{"formula": "vertical ZrSe2/WSe2 heterostructure of monolayers", "xc": "r²SCAN+rVV10 with HSE06 band edges", "conduction band offset ΔE_c (positive if lower in WSe2) [eV]": -1.356}
{"formula": "Cmcm Gd3NbO7(010)/Pmc21 AlGaN2(100) [wurtzite (11-20)] interface", "xc": "r²SCAN+rVV10", "ideal work of separation (W_sep) [J/m^2]": 1.50, "minimum distance across the interface d_min [angstrom]": 1.73, "interface dipole Δ [eV]": 0.28}
{"formula": "a-Zr0.6Ti0.4O2 on top of GaN", "xc": "r2SCAN", "remark": "a learned potential made the glass", "insulator density [g/cm3]": 4.575, "electronic dielectric constant of the gate insulator": 4.676}
{"formula": "PdCu3/InAs(110) Schottky junction", "xc": "r2SCAN", "γ_int [J/m^2]": 0.58}
{"formula": "vertical PtSSe/MoSe2 heterostructure of monolayers", "xc": "r²SCAN+rVV10 with HSE06 band edges", "remark": "this method failed a lab check: barrier for holes", "valence band offset ΔE_v (positive if lower in PtSSe) [eV]": 0.354}
{"formula": "P42/mnm MoO2(100) on Pmmn Ag3Sn(001)", "xc": "r²SCAN+rVV10", "ideal work of separation (W_sep) [J/m^2]": 0.79, "minimum distance across the interface d_min [angstrom]": 2.16, "work function of MoO2 minus that of Ag3Sn [eV]": 1.90}
{"formula": "GaSb/Hg0.125Mg0.875Se on GaSb(110)", "xc": "HSE06+SOC", "valence band offset ΔE_v (positive if lower in Hg0.125Mg0.875Se) [eV]": 2.027, "calculated bandgap of GaSb [eV]": 0.593, "calculated bandgap of Hg0.125Mg0.875Se [eV]": 2.404}
{"formula": "AlP0.375As0.625/Ga0.75Al0.25As on a (001) GaAs substrate", "xc": "HSE06+SOC", "conduction band offset ΔE_c (positive if lower in AlP0.375As0.625) [eV]": 0.250, "valence band offset ΔE_v (positive if lower in Ga0.75Al0.25As) [eV]": -0.562, "calculated bandgap of AlP0.375As0.625 [eV]": 1.935, "calculated bandgap of Ga0.75Al0.25As [eV]": 1.623}